DFT results

MVS run on Pt2S3 (space group R-3m), pressurized to 3 GPa finished: density of states within about 0.2 eV of the Fermi level = 0.206 states/eV per atom
r2SCAN meta-GGA run on AuAg (space group Pm-3m) finished: density of states within about 0.2 eV of the Fermi level = 0.268 states/eV per atom, mean Fermi velocity = 13.50 10⁵ m/s, energy relative to the P21/m structure = 41.39 meV/atom
PBEsol+SOC run on TaV5Rh2 (space group P-4m2), +2% biaxial strain parallel to (001) (remark: doubtful: the average over energy may be far from the value at the Fermi level itself, and can even change the other way) finished: density of states within about 0.2 eV of the Fermi level = 0.872 states/eV per atom
TM run on Hf2Pt2Co2ZnGa (space group P-4m2) finished: density of states within about 0.2 eV of the Fermi level = 0.267 states/eV per atom, spin polarisation near the Fermi level = 83.40 %, largest spin moment on one atom = 1.374 μB
DFT (PBEsol) run on LaMnTiSi2 (space group I-4m2), on the lattice of LaMnTiGe2 finished: density of states within about 0.2 eV of the Fermi level = 0.622 states/eV per atom, spin polarisation near the Fermi level = -45.63 %, largest spin moment on one atom = 2.272 μB, magnetocrystalline anisotropy (positive for an easy axis) = 0.025 meV/atom, magnetocrystalline anisotropy per volume (positive for an easy axis) = 0.211 MJ/m³, orbital moment of the most magnetic element = 0.023 μB
OFR2 run on Lu2SnO (space group P4/nmm) finished: density of states within about 0.2 eV of the Fermi level = 0.139 states/eV per atom
r2SCAN meta-GGA run on Cr7Ga3 (space group C2/m), uniaxial [010] strain of +4.5% (remark: doubtful) finished: density of states within about 0.2 eV of the Fermi level = 0.218 states/eV per atom, spin polarisation near the Fermi level = -22.13 %, largest spin moment on one atom = 2.973 μB
WC run on L12 TiCo3, +3% biaxial strain in (110), no Poisson relaxation finished: density of states within about 0.2 eV of the Fermi level = 1.161 states/eV per atom, mean Fermi velocity = 2.333 10⁵ m/s, spin polarisation near the Fermi level = -74.66 %, largest spin moment on one atom = 1.146 μB